GeSe₂SnTe₂ in P1; optB86b-vdW; absorption edge at α = 10 μm⁻¹: 1.284 eV; power reflection coefficient at 589 nm: 34.74 %; 589 nm refractive index: 3.093; imaginary part of the refractive index at 589 nm: 1.485; 193 nm refractive index: 1.382; imaginary part of the refractive index at 193 nm: 1.873
Na₂SnF₆ (sodium hexafluorostannate) in P3̄1m, Cl-on-F substitution, 1-in-36 replacement; DFT (PBEsol); computed largest E_g near the Fermi energy: 4.025 eV; computed HOMO-LUMO gap: 4.025 eV
Hf₃Mg₃Zr(0001) slab in P6₃/m, film thickness 4.9 Å; r2SCAN meta-GGA; mean NN distance: 2.942 angstrom; film thickness t from the outermost nuclear positions: 2.709 angstrom; minimum atomic pair distance r_min: 2.818 angstrom
C₂Nb₄PZn in P6̄m2, neutral Nb antisite on the Zn site, supercell of 32 atoms; r2SCAN meta-GGA; avg. 1NN radial relaxation around the defect (+ outward, − inward): 0.002 angstrom; displacement d_max of the most displaced host atom: 0.062 angstrom
La2Pd4As3P in P-4m2, Ag substituting for Pd (site 1 of 3), 1 in 16; HSE06 hybrid DFT; density of states within about 0.4 eV of the Fermi energy: 0.268 states/eV per atom
NbNiSi in Imma, neutral Ni vacancy, 36-atom cell; r2SCAN meta-GGA; avg. 1NN radial relaxation around the defect (+ outward, − inward): -0.056 angstrom; displacement d_max of the most displaced host atom: 0.071 angstrom
Al₂CuNiPt₂Ti₂ in P4̄m2, Ga-on-Cu substitution, 1-in-4 replacement; HSE06 hybrid DFT; energy of substitution: 0.31 eV
Ir₈Y₃Zr in Cm; r²SCAN-L; density of states within about 0.4 eV of the Fermi energy: 0.706 states/eV per atom
BaBeHP(112̄0) slab in P3m1, film thickness 6.0 Å; HSE06 hybrid DFT; electron affinity χ: 2.20 eV
Ta3Rh in Pm-3n; DFT (PBEsol); cell volume per atom: 16.7 Å^3/atom
HgNaPbSb in F4̄3m; r²SCANh; computed largest E_g near the Fermi energy: 0.385 eV; computed HOMO-LUMO gap: 0.385 eV
La4Ir2Rh in C2/m; DFT (PBEsol); cell volume per atom: 27.4 Å^3/atom
Ga₂Mg₆Sr in P4/mmm; DFT (PBEsol); density of states within about 0.4 eV of the Fermi energy: 0.403 states/eV per atom
Nb₃Ta₅W₈ in Cmm2; PET-OMAD-S (machine-learned potential); Voigt–Reuss–Hill shear modulus: 65.71 GPa; polycrystalline Young's modulus (Hill): 179.7 GPa; Voigt-Reuss-Hill Poisson ratio ν_VRH: 0.368
Co₃Ta(0001) slab in P6₃/mmc, film thickness 8.2 Å; DFT (PBEsol); computed energy band gap: 0.00 eV
Br₂Cl₄Cs₂Mn in I4/mmm; DFT (PBEsol); cell volume per atom: 30.0 Å^3/atom
Ag₃Se₃Sn in R3̄, neutral Sn antisite on the Ag site, supercell of 28 atoms; r²SCAN+rVV10; density of states within about 0.4 eV of the Fermi energy: 0.188 states/eV per atom
Cu₂Ge in P4/nmm, neutral Cu vacancy (12-fold site), 24-atom supercell, Cu-rich conditions; r2SCAN meta-GGA; E_f: 0.69 eV
SrAu2In in P63/mmc, (10-10) surface, 8.3 Å film; r2SCAN meta-GGA; mean NN distance: 2.921 angstrom; film thickness t from the outermost nuclear positions: 6.399 angstrom; minimum atomic pair distance r_min: 2.769 angstrom
Mo3Ru5 in P-6m2; HSEsol; density of states within about 0.4 eV of the Fermi energy: 0.712 states/eV per atom
Ga₈S₈Se₃Te in Pmm2; PET-OMat-S (machine-learned potential); cell volume per atom: 26.2 Å^3/atom
MgSeTe₃Zn₃ in Pmm2, neutral native Mg interstitial, relative to the pure elements, supercell of 32 atoms; HSE06 hybrid DFT; E_f: 1.25 eV
PdTi(110) slab in P4/mmm, film thickness 9.9 Å; SCAN+rVV10; E_vac − E_F: 4.31 eV
As₅Cs₂Mg₂PZn₆ in Fmm2; HSE06 hybrid DFT (remark: doubtful: it includes the strain energy of another functional's geometry); formation energy: -0.50 eV per atom
Ti2ZnAl in P4/mmm, neutral Ti vacancy, 32-atom cell, from the pure elements; r2SCAN meta-GGA; E_f: 2.01 eV
CoFeGaZr in F4̄3m, neutral Co antisite on the Zr site, supercell of 32 atoms; DFT-LDA; density of states within about 0.4 eV of the Fermi energy: 0.773 states/eV per atom; spin polarization near the Fermi level: -7.16 %; total spin magnetic moment of the cell: 2.322 Bohr magnetons; maximum local spin moment: 1.177 Bohr magnetons
CrS₅SeTa₂ in Cm, two-dimensional crystal, 1-layer slab; DFT (PBEsol) (remark: doubtful: it includes the strain energy of another functional's geometry); formation energy: -0.97 eV per atom
As₂BeGe in I4̄2d, Te-on-As substitution, 1-in-20 replacement; r2SCAN meta-GGA; energy of substitution: 1.35 eV
Al₃Ti₂(100) slab in I4/mmm, film thickness 4.2 Å; r2SCAN meta-GGA; surface energy: 1.70 J m⁻²
BiSbSSe2 in Pm; rVV10; formation energy: -0.34 eV per atom
Ca2NiSn2 in C2/m, Al substituting for Sn (9-fold site), 1 in 12; r2SCAN meta-GGA; energy of substitution: 1.04 eV
Ge₇SeSnTe₇ in P1, neutral Ge vacancy (site 4 of 7), relative to the pure elements, supercell of 32 atoms; DFT (PBEsol); E_f: 0.34 eV